Calculated properties

Hf2TaNbGe2 (space group Immm), (100) surface, 3.8 Å film / hybrid DFT (HSE06) / density of states within about 0.2 eV of the Fermi energy: 1.094 states/eV per atom
La₈Al₂Ge (lanthanum aluminum germanide) (space group C2/m), (001)-oriented surface, 6.7 Å film / DFT-LDA / vacuum work function: 3.27 eV
Sb2As2Te3 (space group Pm) / rev-vdW-DF2 / volume: 29.1 Å^3/atom
Co-V compound CoV (space group Pm-3m), Fe atom occupying a Co lattice site, 1 in 16 / PBEsol+DMFT / max. long-lived d moment (PM state): 0.851 μB / maximum instantaneous local moment of a d shell: 1.986 μB
KVCl₆ (potassium vanadium chloride) (space group F-43m), (110)-oriented surface, 10.2 Å film / DFT (PBEsol) / EA: 6.32 eV
La-Ag-In compound La₂AgIn₃ (space group P3m1), neutral La vacancy (site 2 of 2), 36-atom cell, from the pure elements / hybrid DFT (HSE06) (remark: doubtful: it includes the strain energy of another functional's geometry) / defect formation energy: 3.23 eV
Zn₂VO₄ (zinc vanadium oxide) (space group C2/m), (100)-oriented surface, 5.1 Å film / hybrid DFT (HSE06) / EA: 3.23 eV
SrB₂C₂ (space group P4/mbm) / DFT (r2SCAN) / volume: 11.9 Å^3/atom
Pb₆SeS₅ (space group P-62m) / DFT (PBEsol) / shear modulus (VRH average): 25.43 GPa / polycrystalline Young's modulus (Hill): 66.34 GPa / ω_max(Γ) of the simulation cell: 224.8 cm⁻¹ / isotropic Poisson ratio (VRH): 0.304 / longitudinal wave velocity of the polycrystalline aggregate: 3.416 km s⁻¹ / transverse elastic wave velocity in the polycrystal: 1.811 km s⁻¹
SrLaCu₂As₂ (strontium lanthanum copper arsenide) (space group P-3m1), (11-20)-oriented surface, 6.2 Å film / DFT (r2SCAN) / vacuum work function: 3.11 eV
V3P (space group I-4), neutral C interstitial, 32-atom cell, from the pure elements / vdW-DF2 (remark: doubtful: it includes the strain energy of another functional's geometry) / defect formation energy: 1.80 eV
α-B (space group R-3m), Pt substituting for B (7-fold site), 1 in 48 / hybrid DFT (HSE06) (remark: doubtful: it includes the strain energy of another functional's geometry) / substitutional energy: 3.06 eV
Ta-Pt-Ga compound TaPt₉Ga₂ (space group P4/mmm), Cd atom occupying a Ga lattice site, 1 in 8 / DFT (PBEsol) / density of states within about 0.4 eV of the Fermi energy: 0.436 states/eV per atom
CuSn₂GaO₄ (copper tin gallium oxide) (space group C2/m), neutral O vacancy (next to 1 Cu, 2 Ga and 1 Sn), 32-atom cell / DD-PBE0 / calculated widest band gap in the vicinity of the Fermi level: 1.286 eV / calculated E_LUMO − E_HOMO: 1.286 eV
BaTaRhO₆ (barium tantalum rhodium oxide) (space group P312) / AM05 / max. atomic spin moment ms: 1.036 μB
Zr-Au-Al compound ZrAu₂Al (space group P6₃/mmc), (10-10)-oriented surface, 3.8 Å film / DFT (r2SCAN) / density of states within about 0.2 eV of the Fermi energy: 1.101 states/eV per atom